Formula, Space group, System, Functional, Remark, Debye temperature (elastic) [K]
TiNb5Ga2C2, Amm2, -, r²SCAN, -, 499.9
Ag7Pb3, #12, -, GGA-PBEsol, -, 143.8
C2TiZr2, #71, at the lattice parameters of HfZr2C2, HSE, -, 546.2
Pd5Sn, #59, at the lattice parameters of Pd5Al, r²SCAN, -, 311.6
CdMg2S2Se, #160, -, r²SCAN, -, 268.3
PtPd2Cu, P4/mmm, -, r²SCAN, -, 282.9
CaF5V, #71, -, SevenNet-0 (machine-learned potential), not the ground state, 425.4
GeHfNi, #189, -, PET-OMat-S (machine-learned potential), -, 313.3
Ag2CoS4Sn, #82, -, PET-OMat-S (machine-learned potential), -, 239.4
HNaSe, #11, -, BEEF-vdW, -, 209.5
CdO2S12Si4Sr4Zn, #81, -, HSE, -, 268.9
Ca3Pt2Sr2, #12, -, r²SCAN, -, 181.1
Be3Mg3SeTe5, #156, -, GGA-PBEsol, -, 226.5
TaOF2, P4/mmm, -, r²SCAN, -, 368.8
FeLuSi, #139, -, PET-OMat-S (machine-learned potential), -, 340.9
GaI4In2K, #10, -, GGA-PBEsol, -, 124.6